DFT results

According to HSE06 hybrid DFT, MgCN2 (R-3m) has a theoretical band gap E_g of 5.08 eV.
At the r2SCAN meta-GGA level, BaN₃NbSn (C2) shows a total magnetic moment per atom of 0.00 μB/atom.
According to r2SCAN meta-GGA, BaO₆ (C2/c) has a formation energy per atom of -0.83 eV per atom.
At the r2SCAN meta-GGA level, Ga₃LaO₆ (R3) shows a total magnetic moment per atom of 0.00 μB/atom.
According to r²SCAN+rVV10, Cu₁₈O₁₅Zn₂ (I4₁/a) has a bulk elastic modulus of 141 GPa.
At the r2SCAN meta-GGA level, MnO₆Tc₂ (P-31m) shows a total magnetic moment per atom of 0.00 μB/atom.
At the r²SCAN+U level, As₂BaFe₄O₁₂ (R3m) shows a formation energy per atom of -1.78 eV per atom.
According to r²SCAN+rVV10, GeMoO₅ (Pbcn) has a theoretical direct gap E_g^dir of 2.77 eV.
At the r2SCAN meta-GGA level, Ag₂F₄Sr (I4/mmm) shows a total magnetic moment per atom of 0.00 μB/atom.
At the r2SCAN meta-GGA level, As₄Ba₃Ni₃ (C2/m) shows a mean atomic volume of 25.4 A^3/atom.
At the r²SCAN+rVV10 level, CrP₄Sn₃ (P-1) shows a formation energy per atom of -0.12 eV per atom.
According to r2SCAN meta-GGA, Sc2RhO5 (C2/c) (remark: the magnetic order is undecided) has a total magnetic moment per atom of 0.12 μB/atom.
At the r2SCAN meta-GGA level, V4CrRh (Cmmm) shows a mean atomic volume of 13.0 A^3/atom.
According to r²SCAN+rVV10, CN₄Ti₂ (P-3m1) has a mean atomic volume of 10.4 A^3/atom.
According to r2SCAN meta-GGA, Al₅C₃N (P6₃mc) has a bulk elastic modulus of 176 GPa.
At the rev-vdW-DF2 level, Sb2SiTe4 (R-3m) shows a density of 6.10 g/cc and an energy relative to competing phases of 72 meV/atom.
According to r²SCAN+rVV10, NiAs2S4 (C2/m) has a formation energy per atom of -0.25 eV per atom.
At the r2SCAN meta-GGA level, GeRh₃Sc (P4/nmm) (remark: the magnetic order is undecided) shows a total magnetic moment per atom of 0.00 μB/atom.
At the HSE06 hybrid DFT level, O₄PtW (Cmmm) shows a formation energy per atom of -1.34 eV per atom.
According to r2SCAN meta-GGA, Co2ZrSi (Fm-3m) has a largest local moment of 1.20 μ_B, a net magnetization of 0.44 T, an absolute spin polarisation at the Fermi level of 100 % and an energy of the lowest non-ferromagnetic order relative to the ferromagnetic state of 145 meV per magnetic atom.
According to r²SCAN+U, BaCuO₂ (barium cuprate) (P6/mmm) has a total magnetic moment per atom of 0.08 μB/atom.
According to r2SCAN meta-GGA, CrGa₄N₄V₇ (C2/m) has a density of 6.59 g/cc, an energy relative to competing phases of 29 meV/atom, an energy of cohesion of 4.98 eV per atom and a density of states at the Fermi level of 0.59 per eV per atom.
At the DFT (PBEsol) level, Be₂Co₂Sc (I4/mmm) shows a formation energy per atom of -0.15 eV per atom.
At the r2SCAN meta-GGA level, CuSc2TaN4 (P21/c) shows a formation energy per atom of -1.48 eV per atom.
According to r2SCAN meta-GGA, Hf₅Nb₃ (C2/m) has a formation energy per atom of 0.04 eV per atom.
According to r2SCAN meta-GGA, FeLa₂NiSi₂ (P4/nmm) has a mean atomic volume of 20.4 A^3/atom.
At the r2SCAN meta-GGA level, NbO₂F (niobium dioxide fluoride) (P4₂/m) shows an electronic part of the relative permittivity at the r²SCAN level of 3.48.
According to r²SCAN+U, VO (vanadium(II) oxide) (P6₃/mmc) has a formation energy per atom of -2.09 eV per atom. Measurements on VO (face-centred cubic, Fm-3m) find a formation enthalpy of -431.8 kJ/mol (298 K).
According to r2SCAN meta-GGA, GaO₄Sc₂ (C2/m) has a density of 4.20 g/cc, an energy relative to competing phases of 74 meV/atom and an energy of cohesion of 6.37 eV per atom.
According to r2SCAN meta-GGA, BaKMoNbO₆ (P-43m) (remark: the magnetic order is undecided) has a total magnetic moment per atom of 0.03 μB/atom.
According to r2SCAN meta-GGA, Pu5AgHg2 (I4/mcm) (remark: the magnetic order is undecided) has a largest local moment of 5.42 μ_B, a net magnetization of 0.00 T, an absolute spin polarisation at the Fermi level of 0.00 % and an energy of the lowest non-ferromagnetic order relative to the ferromagnetic state of -1 meV per magnetic atom.
At the r2SCAN meta-GGA level, Fe₃Ga₂GeIr₃Ti₃ (Imm2) (remark: the magnetic order is undecided) shows a largest local moment of 1.61 μ_B, a net magnetization of 0.03 T and an absolute spin polarisation at the Fermi level of 31 %.